With TPSSh, we obtain for KLaSiSe4 (P21) a calculated widest gap near the Fermi level of 3.014 eV and a calculated gap between filled and empty levels of 3.014 eV.
Calculations on Ge substituting for Ga (next to 1 As and 3 Sb) in In5Ga2AsSb6 (Cm) (1 in 6) with DFT-HSE06 (remark: doubtful: it includes the strain energy of another functional's geometry) yield a substitution energy of 1.12 eV.
Calculations on the (110) surface of MgRhSb (F-43m) (6.6 Å film) with DFT-HSE06 yield a work function of 4.27 eV.
Calculations on a neutral Y vacancy (3-fold site) in Y8CTe3S3 (R-3m) (30-atom cell, from the pure elements) with GAM (remark: doubtful: it includes the strain energy of another functional's geometry) yield a formation energy of 0.77 eV.
Calculations on F₆KU (R-3) with DFT-r2SCAN yield a magnetic moment of 0.12 μB/atom.
With r²SCAN+rVV10, we obtain for Ru at the Co position (9-fold site) in AlCoHf (P31m) (substituted fraction x = 1/9) a substitution energy of -0.35 eV.
With DFT-r2SCAN, we obtain for AlBiTaNbO8 (P2) an onset of strong absorption (10 per μm) of 3.454 eV, a reflectance at 589 nm of 17.97 %, a refractive index at 589 nm of 2.472, an extinction coefficient at 589 nm of 0.000, a refractive index at 193 nm of 2.243 and an extinction coefficient at 193 nm of 1.301.
With DFT-r2SCAN, we obtain for Cl₃HgIIn₂Pb (Cm) a volume of 32.1 Å³/atom.